First-principles data

HgZn3S2Se2 (space group Pmm2, #25) | PBEsol+D3(BJ) | E_f: -0.55 eV/atom
MnFePdNi9 (space group Amm2) | PBEsol | E_f: -0.04 eV/atom
ZrSnS4, sheet | PBEsol | E_f: -0.95 eV/atom
BaSrHf2O6 (space group Amm2) | MACE-MPA-0 (machine-learned potential) | E_f: -3.53 eV/atom